- glaserite-type K3Mo2NaO8 in P-3m1, neutral F interstitial defect (F(i)), periodic cell with 42 atoms: r²SCAN+rVV10 total spin moment ms of the cell 1 Bohr magnetons, largest atomic spin magnetic moment 0.423 Bohr magnetons